PBEsol on HSE06 geometries gives the Cl_{O}-Ta_{Zr} associate in monoclinic ZrO₂ (charge +1, spin 1/2, on the O site with 3 Zr at a mean 2.09 Å, about C1 symmetry, nucleus: Zr with 7 O at 2.04 to 2.32 Å, 4.0 Å from the atom with the most spin) (remark: not checked against measurements) a C_Q(⁹¹Zr) of -23.4 MHz.